The H_i-Zr_Hf associate in polar orthorhombic HfO2 in Pca2_1, no. 29 (q = +1, point group C1) was studied in RPBE at r2SCAN's lattice, where its hydrogen–oxygen bond distance in the defect center equals 0.980 Å and its H...O separation between the hydrogen of the defect and the closest acceptor it points towards equals 1.953 Å. Within HSE06 at r2SCAN's lattice, the H_i-Nb_Zr associate in monoclinic ZrO2 (q = +1, point group C1) is found to have a hydrogen–oxygen bond distance in the defect center of 0.975 Å and a H...O separation between the hydrogen of the defect and the closest acceptor it points towards of 1.938 Å. The H_i-V_Al associate in theta-Al2O3 (q = 0, point group C1) was studied in r²SCAN, where its hydrogen–oxygen bond distance in the defect center equals 0.966 Å, its H...O separation between the hydrogen of the defect and the closest acceptor it points towards equals 2.123 Å and its total spin magnetic moment equals 2 μB. Within r²SCAN, Ti on Hf's site next to interstitial H in HfSiO4 in I41/amd (charge 0, C1 symmetry) is found to have a hydrogen–oxygen bond distance in the defect center of 0.985 Å, a H...O separation between the hydrogen of the defect and the closest acceptor it points towards of 2.054 Å and a total spin magnetic moment of 1 μB.